Calculated properties

- amorphous phase of InGaZnO4 (3 K/ps quench), Zn atom (bonded to 5 O; 3.22 Å from the defect) at an O vacancy (charge 0; the missing O was bonded to 2 In and 1 Ga; nearest metals In at 1.4 Å, In at 2.3 Å, Ga at 2.4 Å, In at 3.1 Å and Zn at 3.2 Å): HSE06 on r2SCAN geometries (remark: such values missed their lab check; a learned potential made the glass) QCC C_Q for Zn-67 -18.0 MHz
- wurtzite AlN in P63mc, C on N's site next to Si on Al's site, charge +1, Cs symmetry, atom: the defect's C, with 1 Si and 3 Al as neighbours: PBEsol at r2SCAN's lattice Einstein frequency along the stiffest axis (all other atoms fixed) 778 cm⁻¹
- α-cristobalite SiO2(101) with 4.9 single silanols per nm², reaction O-AlMe2* + AcOH → O-AlMe(OAc)* + CH4 (co-reactant's ligand exchange; following O-H* + AlMe3 → O-AlMe2* + CH4; the grafted Al is bonded to one O and one OH of the surface), 1.63 nm² cell: transition-state theory on RPBE//r2SCAN+rVV10 (remark: r2SCAN+rVV10 missed its lab check on barriers) decadic logarithm of the unimolecular rate constant (s⁻¹) for reaction of the adsorbed complex at 100 °C 9.4, decadic logarithm of the unimolecular rate constant (s⁻¹) for reaction of the adsorbed complex at 200 °C 10.3, decadic logarithm of the unimolecular rate constant (s⁻¹) for reaction of the adsorbed complex at 300 °C 10.9, decadic logarithm of the unimolecular rate constant (s⁻¹) for reaction of the adsorbed complex at 400 °C 11.2
- H-covered Si(110), reaction H* + H* → H2(g) (recombinative desorption) at two top atoms that face each other across a trough (Ge-H and Ge-H), 1.25 nm² cell: HSE06-D3(BJ)//r2SCAN+rVV10 (remark: r2SCAN+rVV10 missed its lab check on barriers) activation energy 1.85 eV, reverse barrier from the adsorbed products 0.10 eV
- hydroxylated m-HfO2(001) surface at a bridging OH coverage of 7.6 nm⁻², band of the O-H stretch of hydrogen-bonded OH bonded to two Hf (one mode per cell) at the reacting site before the step O-H* + O-MoO2Cl* → (O)2MoO2* + HCl (earlier: MoO2Cl2 binds at O-H and loses Cl as HCl), 1.1 nm² cell: PBEsol (remark: such values missed their lab check in r2SCAN+rVV10) harmonic vibrational frequency 2602 cm⁻¹
- P-3m1 hexagonal La2O3 (10-11) film, free-standing, 6 cation layers, indexed on a 3.9 × 3.9 × 6.1 Å cell, 2×1 cell, with 3 H2O taken up on each face per 55 Å² cell: LDA on r2SCAN+rVV10 geometries (remark: not checked against measurements; sensitive to the arrangement of H) absolute vacuum-level difference between the two surfaces 0.00 eV
- reaction Mo((CH3)3CN)2(HN(CH3)2)(NH)* → Mo((CH3)3CN)2(NH)* + HN(CH3)2* on Mo/N-terminated β-Mo2N(001): rev-vdW-DF2 (remark: this method missed its lab check) forward activation barrier from the adsorbed reactant 0.41 eV
- gaseous Ru(CO)4(PH3)⁻, doublet, in loosely held pieces, anion of: tetracarbonyl(phosphine)ruthenium: ωB97X-D3(BJ) vibrational zero-point energy 1.534 eV